{"compound": "4H-SiC", "system": "point defect La_Si, 4H structure, k site of the Si sublattice, defect charge -1, 1e20 defects per cm³, phonon-carrier scattering excluded", "method": "HSE06 (partly with r2SCAN force constants) + T-matrix and Boltzmann transport", "remark": "the same calculation in r2SCAN missed its lab check on dopants that give free carriers; the defect's scattering is probably a little low; from a small supercell, whose images affect the defect strongly", "κ_L (⊥ c, 300 K) [W/m-K]": 137, "lattice contribution to the thermal conductivity in the c direction at room temperature [W/m-K]": 121}
{"compound": "zinc-blende GaAs", "space_group": "F-43m", "system": "Zr on Ga's site, charge +1, no free-carrier scattering, 1e20 defects/cm³", "method": "PBEsol (partly with r2SCAN force constants) + T-matrix and Boltzmann transport", "remark": "the same calculation in r2SCAN missed its lab check on dopants that give free carriers; the defect's scattering is probably a little low; from a small supercell, whose images affect the defect strongly", "lattice contribution to thermal conductivity at room temperature including boundary scattering with L_b = 20 nm [W/m-K]": 4.63, "lattice contribution to thermal conductivity at room temperature including boundary scattering with L_b = 100 nm [W/m-K]": 8.39, "lattice contribution to thermal conductivity at room temperature including boundary scattering with L_b = 1000 nm [W/m-K]": 13.5}
{"compound": "wurtzite GaN", "space_group": "P6₃mc", "system": "point defect Pt_Ga, charge q = 0, 2S = 3, n_def = 1×10²⁰ cm⁻³", "method": "r2SCAN + T-matrix and Boltzmann transport", "remark": "this method missed its lab check; leaves out scattering by the defect's spin or reorientation", "κ_L (⊥ c, 300 K) [W/m-K]": 93.1, "lattice contribution to the thermal conductivity in the c direction at room temperature [W/m-K]": 93.9}
{"compound": "wurtzite AlN", "system": "point defect Siᵢ, defects of charge +4 at 1×10²⁰ cm⁻³, no scattering by free electrons or holes, mean over crystal directions", "method": "r2SCAN + T-matrix and Boltzmann transport", "remark": "this method missed its lab check on dopants that give free carriers; the defect's scattering is probably a little low; rough, as an atom is too loosely held to be harmonic", "κ_lat at room temperature with defect-induced IFC changes alone (defect mass set to zero) [W/m-K]": 108}
{"compound": "bixbyite In2O3", "space_group": "Ia-3", "system": "vacancy on O's site, neutral", "method": "r2SCAN + T-matrix and Boltzmann transport", "remark": "this method missed its lab check; a lower structure may have been missed; this charge state may not be the stable one", "phononic thermal conductivity at room temperature with 1 × 10¹⁷ defects per cubic centimeter [W/m-K]": 13.4, "300 K lattice thermal conductivity at a defect density of 1E18 cm-3 [W/m-K]": 13.3, "lattice thermal conductivity at room temperature for a defect concentration of 1 × 10¹⁹ cm⁻³ [W/m-K]": 12.6, "κ_L at room temperature with 1 × 10²⁰ defects/cm³ [W/m-K]": 9.68, "lattice thermal conductivity at room temperature for a defect concentration of 1 × 10²¹ cm⁻³ [W/m-K]": 5.49}
{"compound": "zinc-blende BP", "space_group": "F4̄3m", "system": "point defect Sb_B, defect charge +1, spin moment 1 μ_B, phonon-electron scattering not included", "method": "r2SCAN + T-matrix and Boltzmann transport", "remark": "this method missed its lab check on dopants that give free carriers; leaves out scattering by the defect's spin or reorientation; rough, as it's largely extrapolated to long waves", "lattice thermal conductivity at room temperature for a defect concentration of 1 × 10²¹ cm⁻³ [W/m-K]": 34.3}
{"compound": "BN", "space_group": "F4̄3m", "system": "point defect Na_B, 1 × 10^20 defects per cm^3, each with charge +1 and 3 unpaired electrons, no phonon scattering by free carriers", "method": "r2SCAN + T-matrix and Boltzmann transport", "remark": "this method missed its lab check on dopants that give free carriers; leaves out scattering by the defect's spin or reorientation", "κ_lat at room temperature with the defects modeled as pure mass disorder [W/m-K]": 599}
{"compound": "zinc-blende InAs", "space_group": "F4̄3m", "system": "point defect Sn_As, N_defect = 1e20 cm^-3, charge state -1, free-carrier scattering omitted", "method": "r2SCAN + T-matrix and Boltzmann transport", "remark": "this method missed its lab check on dopants that give free carriers; the defect's scattering is probably a little low; the host's gap nearly or wholly closes in this functional", "phonon thermal conductivity at room temperature with defect-induced force-constant changes but no mass difference [W/m-K]": 18.6}
{"compound": "corundum (Al₂O₃)", "system": "point defect C_O, 1E20 defects/cm3 of charge +4, C shifted off its lattice site (interstitial-like, adjacent vacancy), no phonon scattering by carriers, direction-averaged", "method": "HSE06 (partly with r2SCAN force constants) + T-matrix and Boltzmann transport", "remark": "the same calculation in r2SCAN missed its lab check on dopants that give free carriers; the defect's scattering is probably a little low", "phonon thermal conductivity at room temperature with defect-induced force-constant changes but no mass difference [W/m-K]": 24.3}
{"compound": "C", "space_group": "Fd-3m", "system": "Ti on C's site, neutral, 1e20 defects/cm³", "method": "PBEsol (partly with r2SCAN force constants) + T-matrix and Boltzmann transport", "remark": "the same calculation in r2SCAN missed its lab check; from a small supercell, whose images affect the defect strongly", "κ_lat at room temperature with the defects modeled as pure mass disorder [W/m-K]": 739, "phonon thermal conductivity at room temperature with defect-induced force-constant changes but no mass difference [W/m-K]": 817}
{"compound": "ZnInGaO₄", "space_group": "R3m", "system": "point defect P_Zn, ordered model, q = +3, n_def = 1×10²⁰ cm⁻³, without phonon-carrier scattering", "method": "HSE06 (partly with r2SCAN force constants) + T-matrix and Boltzmann transport", "remark": "the same calculation in r2SCAN missed its lab check on dopants that give free carriers; the defect's scattering is probably a little low; the real, disordered material conducts heat much less well", "κ_L (⊥ c, 300 K) [W/m-K]": 18.6, "lattice contribution to the thermal conductivity in the c direction at room temperature [W/m-K]": 13.2}
{"compound": "MgO", "space_group": "Fm-3m", "system": "Ti on Mg's site, charge +2, no free-carrier scattering, 1e20 defects/cm³", "method": "PBEsol (partly with r2SCAN force constants) + T-matrix and Boltzmann transport", "remark": "the same calculation in r2SCAN missed its lab check on dopants that give free carriers; the defect's scattering is probably a little low", "lattice contribution to thermal conductivity at room temperature including boundary scattering with L_b = 20 nm [W/m-K]": 16.7, "lattice contribution to thermal conductivity at room temperature including boundary scattering with L_b = 100 nm [W/m-K]": 26.1, "lattice contribution to thermal conductivity at room temperature including boundary scattering with L_b = 1000 nm [W/m-K]": 35.1}
{"compound": "wurtzite ZnO", "space_group": "P63mc", "system": "H on O's site, charge +1, no free-carrier scattering, averaged over directions", "method": "r2SCAN + T-matrix and Boltzmann transport", "remark": "this method missed its lab check on dopants that give free carriers; the defect's scattering is probably a little low; rough, as an atom is too loosely held to be harmonic", "phononic thermal conductivity at room temperature with 1 × 10¹⁷ defects per cubic centimeter [W/m-K]": 48.0, "300 K lattice thermal conductivity at a defect density of 1E18 cm-3 [W/m-K]": 47.4, "lattice thermal conductivity at room temperature for a defect concentration of 1 × 10¹⁹ cm⁻³ [W/m-K]": 42.7, "κ_L at room temperature with 1 × 10²⁰ defects/cm³ [W/m-K]": 26.5, "lattice thermal conductivity at room temperature for a defect concentration of 1 × 10²¹ cm⁻³ [W/m-K]": 9.46}
{"compound": "Si-I", "system": "point defect Ptᵢ, charge-neutral", "method": "r2SCAN + T-matrix and Boltzmann transport", "remark": "this method missed its lab check; rough, as it's largely extrapolated to long waves; rough, as an atom is too loosely held to be harmonic", "lattice thermal conductivity at room temperature for a defect concentration of 1 × 10²¹ cm⁻³ [W/m-K]": 12.1}
{"compound": "β-Ga2O3", "space_group": "C2/m", "system": "As on O's site, threefold (two tetrahedral Ga neighbors) O site, charge -1, As relaxed off the site, no free-carrier scattering, 1e20 defects/cm³, averaged over directions", "method": "HSE06 (partly with r2SCAN force constants) + T-matrix and Boltzmann transport", "remark": "the same calculation in r2SCAN missed its lab check on dopants that give free carriers; the defect's scattering is probably a little low", "phonon thermal conductivity at room temperature with defect-induced force-constant changes but no mass difference [W/m-K]": 12.6}
{"compound": "AlSb", "space_group": "F4̄3m", "system": "point defect P_Sb, charge-neutral", "method": "HSE06 (partly with r2SCAN force constants) + T-matrix and Boltzmann transport", "remark": "the same calculation in r2SCAN missed its lab check", "phononic thermal conductivity at room temperature with 1 × 10¹⁷ defects per cubic centimeter [W/m-K]": 68.4, "300 K lattice thermal conductivity at a defect density of 1E18 cm-3 [W/m-K]": 66.7, "lattice thermal conductivity at room temperature for a defect concentration of 1 × 10¹⁹ cm⁻³ [W/m-K]": 56.2, "κ_L at room temperature with 1 × 10²⁰ defects/cm³ [W/m-K]": 33.0, "lattice thermal conductivity at room temperature for a defect concentration of 1 × 10²¹ cm⁻³ [W/m-K]": 13.0}